DFT results

r2SCAN+rVV10 run on α-cristobalite SiO₂(101) with 4.9 Q3 silanols (single Si-OH) per nm², reaction O-AlMe2* + H2O + H2O → O-AlMe(OH)* + CH4 + H2O (co-reactant's ligand exchange; following O-H* + AlMe3 → O-AlMe2* + CH4; the grafted Al is bonded to one O and one OH of the surface), lateral cell area of 1.63 nm² finished: ZPE correction to the transition state energy, referenced to the separated reactants = 0.10 eV, ΔE_ZPE of the overall reaction, from separated reactants to separated products = 0.03 eV
r2SCAN+rVV10 run on hydrogenated amorphous silicon carbonitride (SiCN:H) with 39% H (modelled as Si36N22C28H54), reaction Si-H + H2 → Si-H + H2 of one molecule with one Si-H bond, at one 1.49 Å bond picked for a low transition state, with the attacked Si bonded to 1 H, 2 N and 1 C, and the leaving H to 1 Si (remark: the glass is a bond-switching model; other bonds change too; rough, as the saddle's unstable mode wasn't resolved) finished: ZPE(TS) − ZPE(free gas) − ZPE(empty glass) = 0.06 eV